| Compound | Symmetry | System | Functional | Remark | Result |
|---|---|---|---|---|---|
| oxidation of the Ge–Ge bond in the germanium cluster model GeH2(OH)–GeH3 by peracetic acid in aqueous solution | - | 3 extra explicit H2O, [etchant] = 1 M, multistep oxidation pathway | B3LYP-D4/C-PCM | this method missed its lab check; B3LYP-D4 and ωB97M-V disagree, so the saddle may be misplaced; ωB97M-V's barriers for Ge and SiGe are far above those from measured etch rates | Gibbs energy change at 25 °C on going from the structure at the foot of the ωB97M-V barrier to the one at its top 78.9 kJ/mol |
| B2 RuAl | Pm-3m | Ga on Al's site | RPBE | not checked against measurements | trace of the relaxation volume tensor 0.6 Å³; rate of change of formation energy with (001) in-plane biaxial tensile strain -8 meV/%; dE_f/dε (uniaxial stress ∥ [100], tensile ε > 0) -3 meV/% |
| the gas-phase dissociative ionization e⁻ + AsOF → AsF⁺ + O + 2 e⁻ | - | - | ωB97M-V//ωB97X-D3(BJ) | not checked against measurements | minimum energy thermochemically required for the reaction at 0 K 14.70 eV |
| V3Co | Pm-3n | r2SCAN-relaxed structure | LAK | - | ρ₀ × λ, isotropic constant electron mean free path 14.9 ×10⁻¹⁶ Ω m² |
| H* + BF* → B* + HF* on W(110) | - | - | r²SCAN+rVV10//rev-vdW-DF2 | not checked against measurements | reaction energy for separately adsorbed reactants and products 2.09 eV |
| reaction Ru(cod)(CO)3(g) + 8 O2(g) → Ru(s) + 8 CO2(g) + 3 CO(g) + 6 H2(g) | - | cod: 1,5-cyclooctadiene | ωB97M-V with measured sublimation enthalpies | this method missed its lab check | enthalpy of reaction at 298 K -31.69 eV |
| sinoite (disilicon dinitride oxide) | - | Pt-for-Si substitution | DD-RSH-CAM | the carriers may be the host's own; a charge may not be stable | most positive stable charge 2 e |
| CH3CCHCCH2* → CH2CCHCCH2* + H* on Al/Sc-terminated Al3Sc(111) | - | - | rev-vdW-DF2 | not checked against measurements | reaction energy for separately adsorbed reactants and products 0.25 eV |
| diamond cubic silicon | - | N in an interstitial position, charge 0, spin 1/2, about Cs symmetry, nucleus: Si with 1 N at 1.77 Å and 3 Si at 2.33 to 2.46 Å, 3.01 Å from the atom with the most spin | HSE06 | the isotropic part lacks core polarization | Fermi-contact hyperfine coupling a for silicon-29 -54.8 MHz; A_dip(²⁹Si) (A∥ = A_iso + 2A_dip) -1.47 MHz |
| wurtzite gallium nitride | P6_3mc | complex of a N vacancy and a Mg-for-Ga substitution, charge +1, spin 1/2, about Cs symmetry, nucleus: Mg with 3 N at 1.99 to 2.01 Å, part of the defect, 3.44 Å from the atom with the most spin | PBEsol on HSE06 geometries | this charge is never the stable one; the isotropic part lacks core polarization | ²⁵Mg isotropic hyperfine coupling constant -5.12 MHz; b(²⁵Mg) = (A∥ − a)/2 -1.26 MHz |
| Cu (copper) | Fm-3m | substrate-free layer, 0.62 nm thick, parallel to the (111) plane, [1-21] transport, 3 ML slab, 300 K | r²SCAN | not checked against measurements | width-normalised ballistic conductance for a chemical potential shift of -0.2 eV 8.98 G₀/nm; width-normalised ballistic conductance for a chemical potential shift of -0.1 eV 9.25 G₀/nm; width-normalised ballistic conductance for a chemical potential shift of +0.1 eV 9.62 G₀/nm; width-normalised ballistic conductance for a chemical potential shift of +0.2 eV 9.67 G₀/nm |
| AlClI* → AlCl* + I* on Al/Rh-terminated RhAl(110) | - | - | rev-vdW-DF2 | this method missed its lab check; a pose with a barely broken bond is lower; DFT didn't follow the whole path | intrinsic activation energy of the surface step, from the adsorbed reactant 0.02 eV |